ordered Sc0.6In0.4N in Immm was studied in r²SCAN, where its lowest Γ-point phonon frequency excluding acoustic modes (imaginary reported as negative) equals 112.1 cm⁻¹.
Within r²SCAN+SOC, AuPAs in P213 is found to have a N(E) within ~0.4 eV of E_F of 0.423 states/eV per atom.
In2Si2O7 in C2/m (+1.6% uniaxial strain along [001]) was studied in GGA-PBEsol, where its electron effective mass m* equals 0.35 m_0.
Pd3Ag2Pb in Cmmm was studied in OFR2, where its N(E) within ~0.2 eV of E_F equals 0.274 states/eV per atom.
Within LDA+SOC, MoPt in Pmma (+1% uniaxial strain along [100]) is found to have a N(E) within ~0.2 eV of E_F of 0.786 states/eV per atom and an average v_F of 3.474 10⁵ m/s.
Within r²SCAN, Rb2RuF6 in P-3m1 is found to have a net magnetization of 0.22 Bohr magnetons per atom.
A sheet of CdBr2 was studied in r²SCAN, where its E_vac − E_CBM equals 3.69 eV.
Sc8Ge4P in R-3m (at 5 GPa) was studied in GGA-PBEsol, where its atomic volume equals 19.9 A^3/atom.
ordered Ba0.5Ca0.5Se0.5Te0.5 in Cm was studied in HSE, where its density ρ equals 4.624 g/cm^3, its nearest-neighbor distance averaged over all atoms equals 3.166 Å, its lattice parameter a equals 15.94 Å, its b equals 9.189 Å, its unit-cell edge length c equals 9.223 Å and its β (conventional cell) equals 125.3 deg.
Within optB86b-vdW, GaCo3Mn5Nb3 in P3m1 (remark: doubtful: it includes the strain energy of another functional's geometry) is found to have a ΔH_f of -0.21 eV per atom.
Within PET-OMat-S (machine-learned potential), AlGaTl3Sb5 in Imm2 ((010)-plane biaxial strain: +1.6%, cell clamped out of plane) is found to have an E_strained − E_unstrained of 4.481 meV/atom and a direction-averaged in-plane stress σ_ip (positive for tension) of 1.247 GPa.
TaCo5Al4 in P4/mmm was studied in GGA-PBEsol, where its atomic volume equals 11.7 A^3/atom.